{"compound": "Nb7TiN12", "space_group": "Pm, No. 6", "method": "r²SCAN", "B0 [GPa]": 322}
{"compound": "ZrSbPS2", "space_group": "R3m, No. 160", "method": "r²SCAN+rVV10", "D_calc [g/cm³]": 4.18, "decomposition energy (negative if stable) [meV per atom]": 54, "cohesive energy [eV per atom]": 4.72}
{"compound": "Os3Ir7Al11", "space_group": "Cmmm", "method": "r²SCAN", "decomposition energy (negative if stable) [meV per atom]": 19, "cohesive energy [eV per atom]": 6.30, "N(EF) [per eV per atom]": 0.15}
{"compound": "ordered Cs0.5K0.5Si", "space_group": "P23, No. 195", "method": "r²SCAN", "D_calc [g/cm³]": 2.67, "decomposition energy (negative if stable) [meV per atom]": 15, "cohesive energy [eV per atom]": 2.86}